First-principles data

Formula; System; Functional; Remark; Result
cubic BN (F-43m) with Ge on 3.12% of the B sites (2.7×10²¹ cm⁻³); periodic array of neutral dopants, at the undoped r2SCAN lattice, no spin-orbit coupling; HSE06 on r²SCAN geometries; not checked against measurements; "EV(doped) − EV(undoped) with the host cores aligned -0.080 eV; spectral weight retained by the valence band edge 98 %; proportion of the VBM wavefunction residing on Ge 0.9 %; doping-induced conduction band edge shift (aligned at the host cores) -0.331 eV; CBM spectral weight 98 %; atom-projected weight of Ge at the conduction band edge EC 9.7 %"
GaAs (F-43m) with Sb replacing 3.12% of the As atoms (6.9×10²⁰ cm⁻³); periodic charge-neutral doping, pristine r2SCAN lattice constants, SOC not included; r²SCAN; not checked against measurements; "EV(doped) − EV(undoped) with the host cores aligned 0.042 eV; spectral weight retained by the valence band edge 98 %; proportion of the VBM wavefunction residing on Sb 5.7 %; doping-induced conduction band edge shift (aligned at the host cores) 0.032 eV; CBM spectral weight 94 %; atom-projected weight of Sb at the conduction band edge EC 0.6 %"
3C-SiC (F-43m) with Ti on 6.25% of the Si sites (3.0×10²¹ cm⁻³); periodic array of neutral dopants, at the undoped r2SCAN lattice, no spin-orbit coupling; HSE06 on r²SCAN geometries; not checked against measurements; "EV(doped) − EV(undoped) with the host cores aligned -0.216 eV; spectral weight retained by the valence band edge 92 %; proportion of the VBM wavefunction residing on Ti 4.2 %; doping-induced conduction band edge shift (aligned at the host cores) 0.005 eV; CBM spectral weight 86 %; atom-projected weight of Ti at the conduction band edge EC 11 %"
SiGe (F-43m) with Tl replacing 1.56% of the Si atoms (3.7×10²⁰ cm⁻³); ordered alloy, periodically repeated neutral dopants, lattice constants fixed at the undoped r2SCAN values, no SOC; r²SCAN; not checked against measurements; "EV(doped) − EV(undoped) with the host cores aligned 0.147 eV; spectral weight retained by the valence band edge 80 %; proportion of the VBM wavefunction residing on Tl 5.8 %; doping-induced conduction band edge shift (aligned at the host cores) 0.025 eV; CBM spectral weight 98 %; atom-projected weight of Tl at the conduction band edge EC 0.5 %"
heavily F-doped GaN (P6₃mc) at a doping level of 6.1×10²⁰ cm⁻³ (1.39% of N replaced); neutral dopants in periodic images, cell of undoped host at r2SCAN, Cs, no SOC; TASK on r²SCAN geometries; "not checked against measurements; another form is close in energy, and other methods may prefer it"; "EV(doped) − EV(undoped) with the host cores aligned -0.042 eV; spectral weight retained by the valence band edge 95 %; proportion of the VBM wavefunction residing on F 0.1 %; doping-induced conduction band edge shift (aligned at the host cores) 0.152 eV; CBM spectral weight 86 %; atom-projected weight of F at the conduction band edge EC 0.5 %"
Si_Zn-doped MgZnO2 (Pmc21) at 6.25% site fraction, 1.3×10²¹ Si/cm³; ordered alloy, periodically repeated neutral dopants, lattice constants fixed at the undoped r2SCAN values, no SOC; LAK on r²SCAN geometries; not checked against measurements; "EV(doped) − EV(undoped) with the host cores aligned -0.021 eV; spectral weight retained by the valence band edge 84 %; proportion of the VBM wavefunction residing on Si 0.0 %; doping-induced conduction band edge shift (aligned at the host cores) -0.128 eV; CBM spectral weight 98 %; atom-projected weight of Si at the conduction band edge EC 1.3 %"
rutile GeO2 (P42/mnm) with Zr on 4.17% of the Ge sites (1.5×10²¹ cm⁻³); periodic array of neutral dopants, at the undoped r2SCAN lattice, no spin-orbit coupling; HSE06 on r²SCAN geometries; not checked against measurements; "EV(doped) − EV(undoped) with the host cores aligned -0.005 eV; spectral weight retained by the valence band edge 99 %; proportion of the VBM wavefunction residing on Zr 0.1 %; doping-induced conduction band edge shift (aligned at the host cores) 0.230 eV; CBM spectral weight 92 %; atom-projected weight of Zr at the conduction band edge EC 0.4 %"
c-BN:Si (F-43m) with Si_B on 6.25% of B sites, 5.3×10²¹ cm⁻³; periodic charge-neutral doping, pristine r2SCAN lattice constants, SOC not included; HSE06 on r²SCAN geometries; not checked against measurements; "EV(doped) − EV(undoped) with the host cores aligned -0.205 eV; spectral weight retained by the valence band edge 99 %; proportion of the VBM wavefunction residing on Si 1.3 %; doping-induced conduction band edge shift (aligned at the host cores) -0.671 eV; CBM spectral weight 98 %; atom-projected weight of Si at the conduction band edge EC 14 %"